Computed values

Task: estimate the HSE06 result for a substitutional Li impurity at the Mg site in monoclinic Bi6MgO8(SO4)2 in C2, no. 5.
Answer: (+1/0) donor level above the valence band 0.70 eV, (+1/0) donor level below the conduction band 3.60 eV, (0/-1) acceptor level above the valence band 0.73 eV and (0/-1) acceptor level below the conduction band 3.57 eV

Task: estimate the r2SCAN+rVV10 with HSE06 band edges result for Cu on Mg's site in MgTe in F-43m.
Answer: (+1/0) donor level above the valence band 0.21 eV, (+1/0) donor level below the conduction band 3.12 eV, (0/-1) acceptor level above the valence band 1.09 eV and (0/-1) acceptor level below the conduction band 2.24 eV